Calculated properties

Task: estimate the RPBE on rescaled PBEsol geometries result for an isolated [0001] nanowire with a diameter of 0.85 nm, made of cobalt metal (P6_3/mmc) (22 atoms per unit cell, T = 300 K, transport along the wire axis) (remark: not checked against measurements).
Answer: G_ball 7.02 G₀, Sharvin conductance per unit area 0.903 ×10¹⁵ S/m², Sharvin conductance per unit area relative to the bulk value 0.676, relative conductivity σ/σ_bulk (constant-τ approximation, same τ for both) 0.648 and G↑/(G↑ + G↓) in the ballistic limit (↑ = majority spin) 44 %

Q: What does ωB97M(2) with measured sublimation enthalpies give for the reaction Ru(tmm)(CO)3(g) + 5/2 HCHO(g) → Ru(s) + 2 C2H4(g) + 11/2 CO(g) + 3/2 H2(g) (tmm: trimethylenemethane) (remark: the same calculation in ωB97M-V missed its lab check)?
A: The enthalpy of reaction at 298 K is 2.12 eV.

Q: What does HSE06 hybrid DFT give for a complex of a C atom occupying a Si lattice site and an O atom occupying a N lattice site in β-trisilicon tetranitride (global-minimum configuration found for each charge state) (remark: not checked against measurements)?
A: The charge-state -1 relaxation volume, Fermi level pinned to the valence band edge is -3.6 Å³, the charge-state -1 relaxation volume, Fermi level pinned to the conduction band edge is -5.8 Å³, the ∂E^f/∂ε_biax, (001) plane, tensile ε > 0, q = -1, E_F = VBM is 139 meV/%, the lowest slope of formation energy vs. tensile strain among defect orientations, uniaxial stress along [100], charge -1, Fermi level at the valence band maximum is 35 meV/% and the maximum strain derivative of the defect formation energy over orientations, uniaxial tension along [100], charge state -1, Fermi level at the VBM is 46 meV/%.

Task: estimate the ωB97M-V/SMD//B3LYP-D4 with no outer waters result for the aqueous conversion of [Fe(C2H6O2)(H2O)4]³⁺ (octahedral, sextet, ligand bound by 2 alcohol OH, protonated at coordinated alcohol O ×2) to [Fe(C2H6O2)(H2O)5]³⁺ (octahedral, sextet, ligand bound by 1 alcohol OH, protonated at alcohol O and coordinated alcohol O) (balanced by liquid water; ligand, in any protonation state: ethylene glycol) (remark: not checked against measurements).
Answer: ΔG° at 25 °C 0.8 kJ mol⁻¹

Task: estimate the HSE06 hybrid DFT result for a Co interstitial in corundum (aluminium oxide) (μ_tot(q = +3) = 2 μB, μ_tot(q = +2) = 3 μB, q = +3 in a metastable atomic configuration) (remark: a lower electronic state was found; such values missed their lab check).
Answer: spectral width of the emission at T = 0 K (e⁻ capture, initial q = +3) 0.85 eV

Task: estimate the scalar-relativistic Hartree-Fock result for an isolated pair of neutral Tc and Sb atoms (lowest electronic state found, head-on collision, by centre-of-mass energy) (remark: not checked against measurements).
Answer: r_min(E = 1000 eV) 0.708 Å and r_min(E = 3000 eV) 0.508 Å

Q: What does RPBE//r²SCAN+rVV10 give for the reaction H(g) → H(surface) on bare Cu(110) following hydrogen adsorption, 1.4 × 10¹⁴ cm⁻² H added (simulation cell with a 0.72 nm² cross-section parallel to the surface) (remark: r2SCAN+rVV10 missed its lab check)?
A: The mean ΔE_rxn from zero up to this coverage is -2.27 eV.

Task: estimate the r2SCAN meta-GGA result for the W-N pair (W on Al's site and interstitial N) in Al (Fm-3m) (108-site supercell, 3.50 Å apart, sharing 2 host neighbours, N beside 4 Al).
Answer: minimum N-Al distance 1.82 Å

Q: What does ωB97M-V//ωB97X-D3(BJ) give for the gas-phase dissociation HfCp2Cl2⁻ → HfCp2Cl⁻ + Cl (remark: not checked against measurements)?
A: The energy of dissociation at 0 K is 4.88 eV.

Q: What does DD-r²SCAN give for a Tc atom occupying an In lattice site in bixbyite indium sesquioxide (global-minimum configuration found for each charge state) (remark: not checked against measurements)?
A: The charge-state +2 relaxation volume, Fermi level pinned to the valence band edge is -3.7 Å³ and the charge-state +2 relaxation volume, Fermi level pinned to the conduction band edge is 7.7 Å³.

Task: estimate the r²SCAN+rVV10 result for Y-doped, O-deficient tetragonal ZrO2 (P42/nmc) with Y on 6.25% of cation sites and compensating vacancies on 1.56% of O sites (0% biaxial strain relative to the polar phase's (111) plane, lowest-energy orientation for this phase, one Zr30Y2O63 SQS cell) (remark: not checked against measurements).
Answer: short lattice constant of the pseudocubic cell 5.094 Å, median of the three pseudocubic lattice parameters 5.105 Å and longest pseudocubic lattice constant 5.202 Å

Task: estimate the ωB97M-V/SMD//B3LYP-D4 with 12 explicit outer waters result for the aqueous equilibrium [Ga(H2PO4)(H2O)5]²⁺ ⇌ [Ga(H2PO4)(OH)(H2O)4]⁺ + H⁺ (ligand, in any protonation state: phosphate) (remark: this method missed its lab check; the method's mean absolute error on like measurements is 1.6 log units).
Answer: pK_a at 25 °C 6.2 and standard Gibbs free energy of reaction at 25 °C 35.5 kJ mol⁻¹

Q: What does HISS give for O vacancy near the amorphous HfO2/amorphous InGaZn4O7 interface (z = 1.8 Å into a-InGaZn4O7 (z = 0 at interface 1), bonding neighbors: 1 Ga, 1 In, 2 Zn, E_F = 0 at the a-InGaZn4O7 VBM, O2 molecules as chemical potential reference) (remark: one site in one model; a lower structure may be missing; not checked against measurements)?
A: The formation energy of the +2 charge state is -3.70 eV.

Task: estimate the GGA-PBEsol result for the yttrium palladium germanide YPdGe (Imm2) (r2SCAN-relaxed structure, a < c < b).
Answer: areal ballistic conductance for transport normal to the (111) plane 0.370 ×10¹⁵ S/m²

Task: estimate the rev-vdW-DF2//r²SCAN+rVV10 result for the etch step (*NH)(*O)2SiF + CH3F(g) → (*O)2SiF2···*NH(CH3) (CH3F adding across the Si-N back bond; NH in place of one of the site's O neighbours) on hydroxylated (101) surface of α-cristobalite SiO2 with 4.9 single silanol groups nm⁻² (simulation cell with a 1.63 nm² cross-section parallel to the surface) (remark: not checked against measurements).
Answer: adsorption energy of the reactant in the initial state, negative when bound -0.30 eV and product energy with respect to the separated reactants -0.38 eV

Q: What does LDA + Kubo-Greenwood on PBEsol geometries give for random substitution of tungsten by aluminum in wolfram (Im-3m) (12.0 defects per 100 lattice sites, static lattice, directionally averaged) (remark: not checked against measurements; spin-orbit coupling, which is left out, would probably raise it)?
A: The residual (zero-temperature) resistivity is 100 micro-ohm cm and the residual resistivity per unit defect concentration is 8.3 μΩ cm per % of sites.